Calculated properties

According to DFT-r2SCAN, HfZr6Ti (Amm2) has an enthalpy of formation of 0.04 eV atom⁻¹.
According to DFT-r2SCAN, Mg₂ZrGa intermetallic (P4/mmm, #123) has an atomic volume of 19.4 A^3/atom.
According to r2SCAN+rVV10, Tl₂GeS₃ (P-1, #2) has a Tl 6s electron count per atom (filled states) of 1.9, an occupied Tl 6s band center relative to the valence band maximum of -4.10 eV, a Tl 6p electron count per atom (filled states) of 0.9, a Ge 4s electron count per atom (filled states) of 1.2, an occupied Ge 4s band center relative to the valence band maximum of -10.06 eV and a Ge 4p electron count per atom (filled states) of 2.2.
At the DFT-HSE06 level, Tl₃Sr₂PaO₆ (thallium strontium protactinium oxide) (C2/m, #12) shows a calculated smallest direct gap of 2.95 eV, a calculated band gap including spin-orbit coupling of 2.69 eV and a calculated minimum direct band gap with spin-orbit coupling of 2.77 eV.
At the DFT-r2SCAN level, YNi₄ZnAl₂ intermetallic (R-3m, #166) shows a R at λ = 450 nm of 52 %, a R at λ = 550 nm of 59 %, a R at λ = 633 nm of 63 % and a R at λ = 650 nm of 64 %.
According to r2SCAN+rVV10, Sr₄AsSe₂I (P2/m, #10) has an energy above the convex hull of 59 meV atom⁻¹, an atomisation energy per atom of 4.20 eV atom⁻¹, a ρ of 4.54 g/cm^3 and an energy of formation including the spin-orbit interaction of -1.984 eV atom⁻¹.
At the DFT-r2SCAN level, Rb₂Na₂IrO₄ (rubidium sodium iridium oxide) (P2₁/c, #14) shows an avg. Bader charge (Rb) of 0.82 e, an avg. Bader charge (Na) of 0.86 e, an avg. Bader charge (Ir) of 1.36 e and an avg. Bader charge (O) of -1.18 e.
According to r2SCAN+rVV10, KC₆O₃NH₂Cl₂ (P-1, #2) has an in-plane conduction-band effective mass of 11 m_0, a conduction-band density-of-states effective mass of 6.9 m_0, a NC (300 K) of 4.6e+20 cm⁻³, an energy offset of the second conduction band from the first of 0.01 eV, a mh* of 2.3 m_0 and an in-plane hole effective mass m*h,∥ of 1.5 m_0.
At the DFT-r2SCAN level, SrPd₂AsH (Cmcm, #63) shows an average interband ε₂ between 800 and 2500 nm of 16.
At the DFT-r2SCAN level, TaNb₄C₄ (tantalum niobium carbide) (I4/m, #87) shows an average interband ε₂ between 800 and 2500 nm of 38.
At the DFT-r2SCAN level, Co₅PtS₈ (cobalt platinum sulfide) (F-43m, #216) shows a Co 3d contribution to N(EF) in states per eV per Co atom of 0.38, a Pt 5d contribution to N(EF) in states per eV per Pt atom of 0.78 and a S 3p contribution to N(EF) in states per eV per S atom of 0.24.
At the DFT-r2SCAN level, Li₆Au₅Zn intermetallic (C2/m, #12) shows a R at λ = 450 nm of 71 %, a R at λ = 550 nm of 76 %, a R at λ = 633 nm of 80 % and a R at λ = 650 nm of 80 %.